First-principles data

Sb at the Sn position in ZrSnS₂Se₂ (space group Cc) (1 in every 4 substituted) was studied in AM05 (remark: doubtful: it includes the strain energy of another functional's geometry), where its substitution energy E_sub equals 0.44 eV.